First-principles data

ordered Cd0.5Zn0.5Te0.875Se0.125 (P3m1, No. 156)
functional: Stillinger-Weber (force field)
remark: without LO-TO splitting
highest optical phonon frequency at Γ: 286 1/cm

GeSiO4 (Pmn21)
functional: DFT-PBE
theoretical minimum direct band gap: 3.276 eV

SnTiSe4, nanosheet, strained -0.75% along both in-plane axes
functional: PET-OMat-S (machine-learned potential)
strain energy per atom: 0.980 meV atom⁻¹
average in-plane stress (tensile positive): -0.526 N/m

Hf2BiKO6 (Amm2, No. 38), initial space group Amm2
functional: MACE-MPA-0 (machine-learned potential)
enthalpy of formation: -2.85 eV atom⁻¹